DFT results

VASP (PBE+U) predicts that NiO on Ag(100) with an interlayer of NiO has a work function Φ of 3.50 eV, an ordering energy of 44.3 meV and an ideal work of adhesion of 0.435 J/m^2.